Ge2MgNi3O8 (R-3m, rhombohedral) by r²SCAN+U → max. atomic moment 1.69 Bohr magnetons, μ0M 0.00 T, energy of the lowest non-ferromagnetic order relative to the ferromagnetic state -7 meV per magnetic atom
LaFeO4 (Cmc21) by GGA-PBE → max. atomic moment 2.01 Bohr magnetons, μ0M 0.00 T, energy of the lowest non-ferromagnetic order relative to the ferromagnetic state -20 meV per magnetic atom
4H-BaCrO3 (P63/mmc) by r²SCAN → max. atomic moment 1.75 Bohr magnetons, μ0M 0.36 T, energy of the lowest non-ferromagnetic order relative to the ferromagnetic state 4 meV per magnetic atom
Mn4N8Th3Y (P4/mmm, tetragonal) by r²SCAN → max. atomic moment 2.60 Bohr magnetons, μ0M 0.00 T, magnitude of the spin polarization at the Fermi level 0.0 %, energy of the lowest non-ferromagnetic order relative to the ferromagnetic state -214 meV per magnetic atom
CEu2F2N2 (I4/mmm, tetragonal) by r²SCAN (remark: the magnetic order is undecided) → max. atomic moment 6.70 Bohr magnetons, μ0M 1.56 T, magnitude of the spin polarization at the Fermi level 100 %, energy of the lowest non-ferromagnetic order relative to the ferromagnetic state 1 meV per magnetic atom
F12Mn3Rb4 (Cmmm, orthorhombic) by r²SCAN+U (remark: the magnetic order is undecided) → max. atomic moment 4.20 Bohr magnetons
F6KMoV (P4/nmm, tetragonal) by r²SCAN+U → max. atomic moment 2.23 Bohr magnetons, μ0M 0.00 T, energy of the lowest non-ferromagnetic order relative to the ferromagnetic state -44 meV per magnetic atom
α-MnMoO4 (C2/m) by r²SCAN → max. atomic moment 4.07 Bohr magnetons, μ0M 0.00 T